Simulation summary

formula; system; functional; remark; shift of the lowest majority-spin component of the split CBM relative to the undoped CBM [eV]; spectral weight of the lowest sublevel of the split conduction band edge (majority spin) [%]; doping-induced shift of the second-lowest sublevel of the split conduction band edge (majority spin) [eV]; majority-spin spectral weight of the second-lowest level of the split bottom of the conduction band [%]
rhombohedral InGaZnO4 (R3m) with Re substituting for 11.1% of the Ga (1.4×10²¹ dopants per cm³); crystal with Ga and Zn in separate layers, periodic array of neutral dopants, at the undoped r2SCAN lattice, site symmetry m, no spin-orbit coupling; HSE06 on r2SCAN geometries; "not checked against measurements; another form is close in energy, and other methods may prefer it"; -1.225; 16; 0.226; 82